According to PBEsol ΔSCF on r2SCAN geometries, the complex formed by a lanthanum substitutional on zirconium and a fluorine substitutional on oxygen in ordered Hf0.5Zr0.5O2 [Pc] (polar orthorhombic phase, Hf and Zr in alternate (001) planes, charge 0, on the O site with 2 Zr at 2.04 to 2.16 Å and 1 Hf at 2.13 Å, atom: O with 2 Hf at 2.11 to 2.23 Å, 1 Zr at 2.17 Å and 1 La at 2.39 Å, 2.4 Å from the defect) (remark: such values missed their lab check) has an O 1s BE shift referenced to the same crystallographic site in the pristine host of -0.29 eV and an O 1s binding energy minus its site-averaged value in the defect-free lattice of -0.07 eV.